First-principles data

We ran PBEsol on Sb3Te4 (space group P6_3/m, No. 176) (remark: doubtful) and found that its average DOS within approximately ±0.4 eV of the Fermi level is 0.462 states/eV per atom.